Simulation summary

gaseous WO2Et2 (name: diethyldioxotungsten) was studied in ωB97M-V//ωB97X-D3(BJ), where its weight of C-centered 2p orbitals in the vertical-ionization hole orbital equals 54 %, its weight of O-centered 2p orbitals in the vertical-ionization hole orbital equals 24 %, its weight of H-centered 1s orbitals in the vertical-ionization hole orbital equals 9 %, its weight of W-centered 5d orbitals in the vertical-ionization hole orbital equals 9 % and its root-mean-square radius of the orbital emptied on vertical ionisation equals 2.2 angstrom.